We ran r2SCAN meta-GGA on an In atom (neighbours O at 2.05, 2.11, 2.19, 2.23 and 2.34 Å; H at 2.13 Å; nearest metal Zn at 3.01 Å; 2.13 Å from the defect) at an O vacancy holding one H (charge 0; as H on metal; the missing O was bonded to 2 In and 1 Zn; nearest metals In at 2.1 Å, Zn at 2.2 Å, In at 2.4 Å, Ga at 3.1 Å and Ga at 3.8 Å) in a-InGaZnO4 (low density, 4.75 g/cc) (remark: a learned potential made the glass; it may ionize in a larger cell; this form is never the stable one in HSE06) and found that its s-like net spin within the atom's PAW radius is 0.005 electrons, its p spin population ρ_p inside the atom's PAW sphere is 0.006 electrons and its spin-up minus spin-down d occupation in the atom's PAW sphere is 0.002 electrons.